Computed values

With HSE, we obtain for a Bi dopant on a Ti site (Bi_Ti) in anatase titanium dioxide (I4₁/amd, tetragonal) (charge 0, spin 1/2, about D2d symmetry, nucleus: Bi with 6 O at 2.11 to 2.18 Å, part of the defect and with the most spin) (remark: this charge is never the stable one; the isotropic part lacks core polarization) a principal ²⁰⁹Bi hyperfine value (smallest in size) of 29324 MHz, a principal ²⁰⁹Bi hyperfine value (middle in size) of 29353 MHz and a principal ²⁰⁹Bi hyperfine value (largest in size) of 29353 MHz.